DFT results

KTlSeO4 (Cmcm) was studied in r2SCAN meta-GGA, where its calculated smallest direct band-gap energy Eg,dir equals 4.38 eV and its calculated Eg (with SOC) equals 3.99 eV.

Within r2SCAN+U, Cs3UF8 (P6_3mc) is found to have a valence-band separation Ev1 − Ev2 within the VBM spin channel of 0.00 eV and a depth of the opposite-spin valence-band top below the VBM of 0.29 eV.

Within r2SCAN meta-GGA, SrCa2Ga2Si2 (Immm) is found to have an unscreened Drude ħω_p of 2.69 eV, a minimum unscreened plasma energy over polarizations of 1.21 eV, a lowest plasmon energy ħω_pl of 0.79 eV, an interband absorption onset energy of 0.71 eV, a spectral width of the transmission window above the plasmon of 0.00 eV and a fraction of incident sunlight absorbed by an opaque specimen of 59 %.

SrCaPdAu (Amm2) was studied in r2SCAN meta-GGA, where its shortest Pd–Au distance equals 2.82 Å, its shortest Ca–Au distance equals 3.13 Å and its shortest Sr–Pd distance equals 3.13 Å.

Within r2SCAN meta-GGA, ordered Ni3Ge0.5Si0.5 (P4/mmm) is found to have a R at λ = 450 nm of 60 %, a R at λ = 550 nm of 68 %, a R at λ = 633 nm of 70 % and a R at λ = 650 nm of 70 %.

AgAu2GeTe4 (I-42m) was studied in r2SCAN+rVV10, where its imaginary part of the interband dielectric function at 0.5 eV equals 5.8, its imaginary part of the interband dielectric function at 0.75 eV equals 8.3, its imaginary part of the interband dielectric function at 1 eV equals 15, its imaginary part of the interband dielectric function at 1.25 eV equals 11, its imaginary part of the interband dielectric function at 1.5 eV equals 8.7 and its imaginary part of the interband dielectric function at 2 eV equals 5.0.

Sc2HfZn5 (I4/mmm) was studied in r2SCAN meta-GGA, where its ρλ along the worst axis equals 24.8 ×10⁻¹⁶ Ω m² and its transport spin polarization Pt equals -16 %.

Within GW (G₀W₀@r2SCAN), HfVO4 (P2/c) is found to have a calculated E_gap of 1.84 eV.

The 57Fe Mössbauer resonance in NpFeC2 (Amm2) was studied in r2SCAN meta-GGA, where its Fe isomer shift relative to α-Fe equals -0.03 mm/s, its Fe quadrupole splitting equals 1.57 mm/s, its electric field gradient (EFG) Vzz at iron nuclei equals 8.74 ×10²¹ V/m², its EFG asymmetry parameter η at the Fe site equals 0.69 and its Fe spin moment within the atomic sphere equals 1.62 Bohr magnetons.

Within r2SCAN+U, Zn2NiMn3O8 (C2/m) is found to have a volume of 10.5 Å3/atom.

Within r2SCAN meta-GGA, Mg3Ag4Ga2 (C2/m) is found to have a PDOS(EF) of silver 4d orbitals per eV per atom of Ag of 0.044, a PDOS(EF) of gallium 4s orbitals per eV per atom of Ga of 0.084 and a PDOS(EF) of gallium 4p orbitals per eV per atom of Ga of 0.51.

ScNiZn5 (P4/mmm) was studied in r2SCAN meta-GGA, where its DOS at EF equals 0.48 per eV per atom.

Within r2SCAN meta-GGA, YZrCu6 (Pmm2) is found to have an optical dielectric constant (real part, 633 nm) of -4.2 and an imaginary part of the dielectric function at 633 nm of 16.

Within r2SCAN meta-GGA, BaNd2In2O7 (P4_2/mnm) is found to have a shortest In–O distance of 2.11 Å, a shortest Nd–O distance of 2.28 Å and a shortest Ba–O distance of 2.75 Å.

Within r2SCAN+U+rVV10, Na2PbNiCl6 (R3) is found to have a heat of formation of -1.50 eV/atom.

Sr2Ir2Si2B (C2/m) was studied in r2SCAN meta-GGA, where its mean Bader charge on strontium atoms equals 1.40 e, its mean Bader charge on iridium atoms equals -1.80 e, its mean Bader charge on silicon atoms equals 0.35 e and its mean Bader charge on boron atoms equals 0.10 e.

Sr2Au4GeSi3 (P-4m2) was studied in r2SCAN meta-GGA, where its unscreened Drude ħω_p equals 5.19 eV, its minimum unscreened plasma energy over polarizations equals 4.29 eV, its lowest plasmon energy ħω_pl equals 13.16 eV, its localized surface plasmon resonance quality factor −ε1/ε2 at 633 nm equals 0.51, its fraction of incident sunlight absorbed by an opaque specimen equals 37 % and its luminous transmittance of a 10 nm thick film equals 36 %.

Within r2SCAN+U, ZnMnF5 (C2/c) is found to have an electron density-of-states effective mass of 3.3 m0, an effective density of states for electrons at T = 300 K of 1.5e+20 cm⁻³, an energy offset of the next same-spin conduction band of 0.30 eV, an effective mass of holes of 13 m0, a valence-band density-of-states effective mass of 17 m0 and a Nv at 300 K of 1.8e+21 cm⁻³.

Within r2SCAN meta-GGA, FePt2Cu (Pmmm) is found to have a R at λ = 450 nm of 64 %, a R at λ = 550 nm of 62 %, a R at λ = 633 nm of 61 % and a R at λ = 650 nm of 62 %.

Within r2SCAN shifted to the HSE06 gap, KNb3O6(TeO3)2 (Pbcm) is found to have a photon energy hν at the 1 per micron onset of direct absorption of 4.20 eV, a calculated blueshift of the absorption onset from the bandgap of 0.33 eV, a photon energy hν at the 10 per micron onset of direct absorption of 4.72 eV, a linear absorption coefficient (direct transitions, 589 nm) of 0.00 per μm and a photovoltaic efficiency limit of a 0.5 μm film from direct optical transitions of 0.0 %.

Within r2SCAN+rVV10, Te3Cl2 (P2_1/c) is found to have an elastic tensor component C11 of 30.9 GPa, an elastic tensor component C12 of 7.3 GPa, an elastic tensor component C13 of 10.1 GPa, an elastic tensor component C22 of 56.8 GPa, an elastic tensor component C23 of 11.0 GPa and an elastic tensor component C33 of 33.7 GPa.

PdIn (Pm-3m) was studied in r2SCAN meta-GGA, where its optical dielectric constant (real part, 633 nm) equals -3.1 and its imaginary part of the dielectric function at 633 nm equals 5.2.

AgScSe2 (Cm) was studied in r2SCAN shifted to the HSE06 gap, where its refractive index at 589 nm for light polarized at 10° to a equals 3.38, its refractive index at 589 nm at 35° to the c axis equals 3.55 and its index of refraction along b at a wavelength of 589 nm equals 3.60.

defect pyrochlore PbTcO3 was studied in r2SCAN meta-GGA, where its imaginary part of the interband dielectric function at 0.5 eV equals 20, its imaginary part of the interband dielectric function at 0.75 eV equals 12, its imaginary part of the interband dielectric function at 1 eV equals 6.8, its imaginary part of the interband dielectric function at 1.25 eV equals 6.1, its imaginary part of the interband dielectric function at 1.5 eV equals 6.6 and its imaginary part of the interband dielectric function at 2 eV equals 3.7.

Within HSE06 hybrid DFT, C6H8O6U (P-1) is found to have a calculated smallest direct band-gap energy Eg,dir of 4.67 eV, a calculated Eg (with SOC) of 4.47 eV and a calculated spin-orbit-corrected direct band-gap energy of 4.48 eV.

LiSnAsF6 (P3) was studied in r2SCAN+rVV10, where its calculated smallest direct band-gap energy Eg,dir equals 4.51 eV and its calculated Eg (with SOC) equals 4.34 eV.

LiMgCoF6 (P4_2nm) was studied in r2SCAN+U, where its heat of formation equals -2.96 eV/atom.

Cs3Tl(SO4)2 (P-3m1) was studied in r2SCAN meta-GGA, where its occupation n_3p per S atom equals 1.2, its S 3p-band center vs. VBM (occupied states) equals -5.68 eV, its occupation n_2p per O atom equals 5.0 and its O 2p-band center vs. VBM (occupied states) equals -2.42 eV.

Sc12MoC7 (R-3) was studied in r2SCAN meta-GGA, where its heat of formation equals -0.54 eV/atom.

Within r2SCAN meta-GGA, CaScZnGa (F-43m) is found to have a mean Bader atomic volume of calcium of 13.4 Å³, a mean Bader atomic volume of scandium of 13.9 Å³, a mean Bader atomic volume of zinc of 26.0 Å³ and a mean Bader atomic volume of gallium of 30.8 Å³.

Within r2SCAN+rVV10 shifted to the HSE06 gap, C13H12FNO4 (P-1) is found to have a photon energy hν at the 1 per micron onset of direct absorption of 3.70 eV, a calculated blueshift of the absorption onset from the bandgap of 0.11 eV, a photon energy hν at the 10 per micron onset of direct absorption of 3.75 eV, a linear absorption coefficient (direct transitions, 589 nm) of 0.00 per μm and a photovoltaic efficiency limit of a 0.5 μm film from direct optical transitions of 0.6 %.

Within HSE06 hybrid DFT, TiV2O6 (Cm) is found to have a calculated E_gap of 2.53 eV.